Calculations on polar orthorhombic (Pca21) HfO2 ((001)-oriented layer strained biaxially by +2%, whole-crystal polarization flip where former spacer layers turn polar and former polar layers turn into spacers) with r2SCAN+rVV10 (remark: this method missed its lab check; the path passes a structure below both polar states; real films switch at far lower fields) yield an ideal coercive field from the steepest point of the switching energy profile, forward of 38.8 MV/cm and an intrinsic coercive field from the maximum slope of the switching path, backward of 23.4 MV/cm.
With RPBE//r2SCAN+rVV10, we obtain for the reaction O-H* + O-SiHCl2* → (O)2SiHCl* + HCl (later ligand exchange; following O-H* + SiHCl3 → O-SiHCl2* + HCl; the grafted Si is bonded to one O of the surface) on amorphous SiO2 with 4.1 OH per nm² (1.45 nm² cell) (remark: not checked against measurements; one patch of a glass that a learned potential made) a ΔE_rxn (separated products) of 0.14 eV, a ΔE(ads. products), pre-desorption reaction energy of 0.10 eV and an energy cost of desorbing the gaseous product from the surface of 0.05 eV.
Calculations on the reaction Al(N(CH3)2)F2* → Al(N(CH3)2)F* + F* on Al-terminated Al3Ta(110) with rev-vdW-DF2 (remark: this method missed its lab check; the top lies below the separated reactants or products) yield a barrier height from the adsorbed reactant to the transition state of 0.70 eV and an ETS relative to the gas-phase reactant of -2.04 eV.
With r2SCAN+rVV10, we obtain for a single Na adatom on freestanding graphene with a divacancy passivated by 4 H atoms, one per edge atom (remark: this method missed its lab check) an Eb at the lowest-energy site, relative to the free atom (positive = bound) of 1.03 eV, an energy at the penetration transition state, referenced to the free atom of 1.01 eV, an adsorption energy at the most stable site relative to bulk Na, negative if more stable than the bulk of 0.10 eV, an energy relative to bulk Na at the transition state for passing through of 2.14 eV, a most favorable site energy, adatom on the perfect sheet as reference of -0.10 eV and a transition-state energy for passing through the sheet, relative to an adatom on the pristine sheet of 1.93 eV.
Calculations on an O atom (bonded to 1 In, 1 Ga and 2 Zn; to 1 In, 1 Ga and 1 Zn without the defect; 2.59 Å from the defect) at an O vacancy holding one H (charge -1; as H on metal; the missing O was bonded to 2 Ga and 2 Zn; nearest metals Ga at 1.3 Å, Zn at 1.8 Å, Zn at 2.0 Å, Zn at 3.1 Å and Ga at 3.6 Å) in amorphous In-Ga-Zn oxide (In:Ga:Zn = 1:3:6) with LAK on r2SCAN geometries (remark: such values missed their lab check; a learned potential made the glass; metals trap two of the electrons, and in HSE06 such forms are almost never as stable as charge +1; includes a lasting rearrangement of the glass) yield a ¹⁷O quadrupole coupling constant (C_Q) of -2.45 MHz.
Calculations on an added Ti atom (bonded to 6 O at 2.14 to 2.67 Å and 1 Si at 2.61 Å; at the interface) at Ti on Hf's site (charge -4; spin moment 2 μB; at the interface) in a stack of amorphous HfO2 on amorphous SiO2 with HSE06 ΔSCF (remark: atoms' shifts narrowly missed their lab check; one small model of the interface; the mean of any spin-split line; includes a wider rearrangement of the stack; atoms move off their sites) yield a Ti 2p3/2 BE vs. amorphous HfO2 VBM (calibrated to one measured line) of 450.17 eV.
With LAK on r2SCAN geometries, we obtain for a Zn atom (bonded to 4 O at 1.91 to 2.09 Å) in a-InZnO (In:Zn = 2:1) (defect-free, melt-quenched sample 2) (remark: such values missed their lab check; a learned potential made the glass) a ⁶⁷Zn quadrupolar coupling constant C_Q of 24.4 MHz.
Calculations on the (310) surface of CuAl [C2/m] (outer planes as cut: Cu/Al/Cu/Cu at depths of 0.0/0.3/0.6/0.8 Å, axes: 12.1 × 4.1 × 6.9 Å) with RPBE//rev-vdW-DF2 (remark: not checked against measurements) yield a surface energy per unit area (at mid-range chemical potentials) of 1.3 J m-2.